Computed values

Crystal  Space group  Case  Theory  Remark  Result
BaGe7P12  R-3  holes  r²SCAN with spin–orbit coupling  The undoped crystal's own electrons and holes change the coefficient by 10 μV/K or more up to 10¹⁸ per cm³ at 900 K, and the second set's often at heavier doping and lower temperature too. Those values hang on the gap, and on giving electrons and holes the same relaxation time. r2SCAN usually makes a gap too narrow. HSE06 gives these bands a gap of 1.62 eV  Seebeck coefficient at 900 K and a carrier concentration of 1e+18 cm⁻³ 670 μV/K; Seebeck coefficient at 900 K and a carrier concentration of 1e+19 cm⁻³ 497 μV/K; Seebeck coefficient at 900 K and a carrier concentration of 1e+20 cm⁻³ 303 μV/K; Seebeck coefficient at 900 K and a carrier concentration of 1e+21 cm⁻³ 128 μV/K
Y4TiO4Se4  C2/m  holes  r²SCAN with spin–orbit coupling  The undoped crystal's own electrons and holes change the coefficient by 10 μV/K or more up to 10¹⁸ per cm³ at 600 K and up to 10²⁰ at 900 K, and the second set's often at heavier doping and lower temperature too. Those values, of which some even have their sign reversed, hang on the gap, and on giving electrons and holes the same relaxation time. r2SCAN usually makes a gap too narrow. HSE06 gives these bands a gap of 1.18 eV  Seebeck coefficient at 900 K and a carrier concentration of 1e+18 cm⁻³ -122 μV/K; Seebeck coefficient at 900 K and a carrier concentration of 1e+19 cm⁻³ 107 μV/K; Seebeck coefficient at 900 K and a carrier concentration of 1e+20 cm⁻³ 356 μV/K; Seebeck coefficient at 900 K and a carrier concentration of 1e+21 cm⁻³ 182 μV/K
Cu4SnP10  R3m  electrons as charge carriers  r²SCAN with spin–orbit coupling  The undoped crystal's own electrons and holes change the coefficient by 10 μV/K or more up to 10¹⁹ per cm³ at 900 K, and the second set's often at heavier doping and lower temperature too. Those values hang on the gap, and on giving electrons and holes the same relaxation time. r2SCAN usually makes a gap too narrow. HSE06 gives these bands a gap of 1.04 eV  Seebeck coefficient at 900 K and a carrier concentration of 1e+18 cm⁻³ -308 μV/K; Seebeck coefficient at 900 K and a carrier concentration of 1e+19 cm⁻³ -377 μV/K; Seebeck coefficient at 900 K and a carrier concentration of 1e+20 cm⁻³ -224 μV/K; Seebeck coefficient at 900 K and a carrier concentration of 1e+21 cm⁻³ -91 μV/K
C4H10CaN2O10  C2/c  p-type transport  HSE06 with spin–orbit coupling  The holes are so heavy that they may hop rather than move in bands, which the calculation assumes  Seebeck coefficient at 900 K and a carrier concentration of 1e+18 cm⁻³ 776 μV/K; Seebeck coefficient at 900 K and a carrier concentration of 1e+19 cm⁻³ 578 μV/K; Seebeck coefficient at 900 K and a carrier concentration of 1e+20 cm⁻³ 379 μV/K; Seebeck coefficient at 900 K and a carrier concentration of 1e+21 cm⁻³ 174 μV/K
BaLaAuS3  Cmcm  p-type transport  HSE06 with spin–orbit coupling  -  Seebeck coefficient at 900 K and a carrier concentration of 1e+18 cm⁻³ 720 μV/K; Seebeck coefficient at 900 K and a carrier concentration of 1e+19 cm⁻³ 522 μV/K; Seebeck coefficient at 900 K and a carrier concentration of 1e+20 cm⁻³ 330 μV/K; Seebeck coefficient at 900 K and a carrier concentration of 1e+21 cm⁻³ 165 μV/K
CaZrV2O8  I-4m2  p-type transport  r²SCAN with spin–orbit coupling  -  Seebeck coefficient at 900 K and a carrier concentration of 1e+18 cm⁻³ 863 μV/K; Seebeck coefficient at 900 K and a carrier concentration of 1e+19 cm⁻³ 665 μV/K; Seebeck coefficient at 900 K and a carrier concentration of 1e+20 cm⁻³ 467 μV/K; Seebeck coefficient at 900 K and a carrier concentration of 1e+21 cm⁻³ 272 μV/K
beta-lead dioxide  -  p-type transport  r²SCAN with spin–orbit coupling  The undoped crystal's own electrons and holes change the coefficient by 10 μV/K or more up to 10²⁰ per cm³ at 300 K, up to 10²¹ at 600 K and up to 10²¹ at 900 K, and the second set's often at heavier doping and lower temperature too. Those values, of which some even have their sign reversed, hang on the overlap, and on giving electrons and holes the same relaxation time. r2SCAN can close a real gap. HSE06 gives these bands a gap of 0.07 eV  Seebeck coefficient at 900 K and a carrier concentration of 1e+18 cm⁻³ -20 μV/K; Seebeck coefficient at 900 K and a carrier concentration of 1e+19 cm⁻³ -18 μV/K; Seebeck coefficient at 900 K and a carrier concentration of 1e+20 cm⁻³ -4 μV/K; Seebeck coefficient at 900 K and a carrier concentration of 1e+21 cm⁻³ 106 μV/K
BaIr4S8  C2/m  holes  r²SCAN with spin–orbit coupling  The undoped crystal's own electrons and holes change the coefficient by 10 μV/K or more up to 10¹⁹ per cm³ at 900 K, and the second set's often at heavier doping and lower temperature too. Those values hang on the gap, and on giving electrons and holes the same relaxation time. r2SCAN usually makes a gap too narrow. HSE06 gives these bands a gap of 1.61 eV  Seebeck coefficient at 900 K and a carrier concentration of 1e+18 cm⁻³ 201 μV/K; Seebeck coefficient at 900 K and a carrier concentration of 1e+19 cm⁻³ 567 μV/K; Seebeck coefficient at 900 K and a carrier concentration of 1e+20 cm⁻³ 395 μV/K; Seebeck coefficient at 900 K and a carrier concentration of 1e+21 cm⁻³ 203 μV/K
CdZn7Se8  F-43m  p-type transport  HSE06 with spin–orbit coupling  -  Seebeck coefficient at 900 K and a carrier concentration of 1e+18 cm⁻³ 668 μV/K; Seebeck coefficient at 900 K and a carrier concentration of 1e+19 cm⁻³ 470 μV/K; Seebeck coefficient at 900 K and a carrier concentration of 1e+20 cm⁻³ 278 μV/K; Seebeck coefficient at 900 K and a carrier concentration of 1e+21 cm⁻³ 115 μV/K
LuIrSi  Pnma  p-type transport  r²SCAN with spin–orbit coupling  The undoped crystal's own electrons and holes change the coefficient by 10 μV/K or more up to 10²¹ per cm³ at 300 K, up to 10²¹ at 600 K and up to 10²¹ at 900 K, and the second set's often at heavier doping and lower temperature too. Those values, of which some even have their sign reversed, hang on the overlap, and on giving electrons and holes the same relaxation time. HSE06 gives these bands no gap  Seebeck coefficient at 900 K and a carrier concentration of 1e+18 cm⁻³ -12 μV/K; Seebeck coefficient at 900 K and a carrier concentration of 1e+19 cm⁻³ -12 μV/K; Seebeck coefficient at 900 K and a carrier concentration of 1e+20 cm⁻³ -12 μV/K; Seebeck coefficient at 900 K and a carrier concentration of 1e+21 cm⁻³ -11 μV/K
DyBi2O4Cl  P4/mmm  electrons as charge carriers  r²SCAN with spin–orbit coupling  -  Seebeck coefficient at 900 K and a carrier concentration of 1e+18 cm⁻³ -494 μV/K; Seebeck coefficient at 900 K and a carrier concentration of 1e+19 cm⁻³ -299 μV/K; Seebeck coefficient at 900 K and a carrier concentration of 1e+20 cm⁻³ -127 μV/K
kalicinite (potassium bicarbonate)  -  p-type transport  r²SCAN with spin–orbit coupling  The holes are so heavy that they may hop rather than move in bands, which the calculation assumes  Seebeck coefficient at 900 K and a carrier concentration of 1e+18 cm⁻³ 799 μV/K; Seebeck coefficient at 900 K and a carrier concentration of 1e+19 cm⁻³ 600 μV/K; Seebeck coefficient at 900 K and a carrier concentration of 1e+20 cm⁻³ 402 μV/K; Seebeck coefficient at 900 K and a carrier concentration of 1e+21 cm⁻³ 200 μV/K
Ba3SrSi8O8N8  P1  electrons as charge carriers  r²SCAN with spin–orbit coupling  -  Seebeck coefficient at 900 K and a carrier concentration of 1e+18 cm⁻³ -618 μV/K; Seebeck coefficient at 900 K and a carrier concentration of 1e+19 cm⁻³ -420 μV/K; Seebeck coefficient at 900 K and a carrier concentration of 1e+20 cm⁻³ -222 μV/K; Seebeck coefficient at 900 K and a carrier concentration of 1e+21 cm⁻³ -61 μV/K
CuPO3  R-3  holes  HSE06 with spin–orbit coupling  The holes are so heavy that they may hop rather than move in bands, which the calculation assumes  Seebeck coefficient at 900 K and a carrier concentration of 1e+18 cm⁻³ 872 μV/K; Seebeck coefficient at 900 K and a carrier concentration of 1e+19 cm⁻³ 673 μV/K; Seebeck coefficient at 900 K and a carrier concentration of 1e+20 cm⁻³ 475 μV/K; Seebeck coefficient at 900 K and a carrier concentration of 1e+21 cm⁻³ 274 μV/K
TmBi2O4Br  P4/mmm  holes  r²SCAN with spin–orbit coupling  -  Seebeck coefficient at 900 K and a carrier concentration of 1e+18 cm⁻³ 747 μV/K; Seebeck coefficient at 900 K and a carrier concentration of 1e+19 cm⁻³ 549 μV/K; Seebeck coefficient at 900 K and a carrier concentration of 1e+20 cm⁻³ 353 μV/K; Seebeck coefficient at 900 K and a carrier concentration of 1e+21 cm⁻³ 170 μV/K
CuGaTeSe  R3m  electrons as charge carriers  r²SCAN with spin–orbit coupling  The undoped crystal's own electrons and holes change the coefficient by 10 μV/K or more up to 10²¹ per cm³ at 300 K, up to 10²¹ at 600 K and up to 10²¹ at 900 K, and the second set's often at heavier doping and lower temperature too. Those values hang on the overlap, and on giving electrons and holes the same relaxation time. r2SCAN can close a real gap. HSE06 gives these bands no gap  Seebeck coefficient at 900 K and a carrier concentration of 1e+18 cm⁻³ -61 μV/K; Seebeck coefficient at 900 K and a carrier concentration of 1e+19 cm⁻³ -61 μV/K; Seebeck coefficient at 900 K and a carrier concentration of 1e+20 cm⁻³ -65 μV/K; Seebeck coefficient at 900 K and a carrier concentration of 1e+21 cm⁻³ -75 μV/K
CsHgBr3  P3121  holes  HSE06 with spin–orbit coupling  -  Seebeck coefficient at 900 K and a carrier concentration of 1e+18 cm⁻³ 690 μV/K; Seebeck coefficient at 900 K and a carrier concentration of 1e+19 cm⁻³ 491 μV/K; Seebeck coefficient at 900 K and a carrier concentration of 1e+20 cm⁻³ 293 μV/K; Seebeck coefficient at 900 K and a carrier concentration of 1e+21 cm⁻³ 96 μV/K
gallium monoxide  P41212  electrons as charge carriers  HSE06 with spin–orbit coupling  -  Seebeck coefficient at 900 K and a carrier concentration of 1e+18 cm⁻³ -769 μV/K; Seebeck coefficient at 900 K and a carrier concentration of 1e+19 cm⁻³ -571 μV/K; Seebeck coefficient at 900 K and a carrier concentration of 1e+20 cm⁻³ -374 μV/K; Seebeck coefficient at 900 K and a carrier concentration of 1e+21 cm⁻³ -187 μV/K
ZrP2O6F2  P-3m1  electrons as charge carriers  r²SCAN with spin–orbit coupling  -  Seebeck coefficient at 900 K and a carrier concentration of 1e+18 cm⁻³ -705 μV/K; Seebeck coefficient at 900 K and a carrier concentration of 1e+19 cm⁻³ -507 μV/K; Seebeck coefficient at 900 K and a carrier concentration of 1e+20 cm⁻³ -311 μV/K; Seebeck coefficient at 900 K and a carrier concentration of 1e+21 cm⁻³ -134 μV/K
monoclinic sodium closo-dodecaborate  -  p-type transport  r²SCAN with spin–orbit coupling  The holes are so heavy that they may hop rather than move in bands, which the calculation assumes  Seebeck coefficient at 900 K and a carrier concentration of 1e+18 cm⁻³ 884 μV/K; Seebeck coefficient at 900 K and a carrier concentration of 1e+19 cm⁻³ 686 μV/K; Seebeck coefficient at 900 K and a carrier concentration of 1e+20 cm⁻³ 488 μV/K; Seebeck coefficient at 900 K and a carrier concentration of 1e+21 cm⁻³ 289 μV/K
NaLa2(CO3)3F  P-6m2  p-type transport  r²SCAN with spin–orbit coupling  -  Seebeck coefficient at 900 K and a carrier concentration of 1e+18 cm⁻³ 705 μV/K; Seebeck coefficient at 900 K and a carrier concentration of 1e+19 cm⁻³ 507 μV/K; Seebeck coefficient at 900 K and a carrier concentration of 1e+20 cm⁻³ 308 μV/K; Seebeck coefficient at 900 K and a carrier concentration of 1e+21 cm⁻³ 114 μV/K
HoWO4Cl  C2/m  electrons as charge carriers  HSE  -  Seebeck coefficient at 900 K and a carrier concentration of 1e+18 cm⁻³ -667 μV/K; Seebeck coefficient at 900 K and a carrier concentration of 1e+19 cm⁻³ -469 μV/K; Seebeck coefficient at 900 K and a carrier concentration of 1e+20 cm⁻³ -274 μV/K; Seebeck coefficient at 900 K and a carrier concentration of 1e+21 cm⁻³ -106 μV/K
BiInS3  Pnma  p-type transport  r²SCAN with spin–orbit coupling  -  Seebeck coefficient at 900 K and a carrier concentration of 1e+18 cm⁻³ 810 μV/K; Seebeck coefficient at 900 K and a carrier concentration of 1e+19 cm⁻³ 619 μV/K; Seebeck coefficient at 900 K and a carrier concentration of 1e+20 cm⁻³ 422 μV/K; Seebeck coefficient at 900 K and a carrier concentration of 1e+21 cm⁻³ 227 μV/K
double perovskite barium magnesium tungstate  Fm-3m  electrons as charge carriers  HSE06 with spin–orbit coupling  -  Seebeck coefficient at 900 K and a carrier concentration of 1e+18 cm⁻³ -774 μV/K; Seebeck coefficient at 900 K and a carrier concentration of 1e+19 cm⁻³ -576 μV/K; Seebeck coefficient at 900 K and a carrier concentration of 1e+20 cm⁻³ -378 μV/K; Seebeck coefficient at 900 K and a carrier concentration of 1e+21 cm⁻³ -186 μV/K